DFT (r2SCAN) gives the (151) facet of Ba3Cu2ScInO5Te2 [Cmcm] a surface energy of 0.66 J/m2.
r2SCAN+rVV10 predicts that the (01-3) surface of Pb6La2HfSn2Te13 [P-1] has a surface energy of 0.38 J/m2.
DFT (r2SCAN) predicts that the (102) facet of Ti3Fe9Al4 [P4/mmm] has a surface energy of 2.17 J/m2.
r2SCAN+U+rVV10 predicts that the (010) facet of copper(II) hydrogen sulfate (Cu(HSO4)2) [P21/c] has a surface energy of 0.38 J/m2.
r2SCAN+rVV10 predicts that the (001) facet of Cu2HgSnTe2S2 [C2] has a surface energy of 0.50 J/m2.
DFT (r2SCAN) gives the (201) facet of La2Ir [Pnma] a surface energy of 0.67 J/m2.
DFT (r2SCAN) predicts that the (0001) surface of CsIn3Ga2O8 [R-3m] (remark: may be polar) has a surface energy of 1.94 J/m2.
DFT (r2SCAN) predicts that the (107) surface of Ru2Al2Si [I4/mmm] has a surface energy of 1.76 J/m2.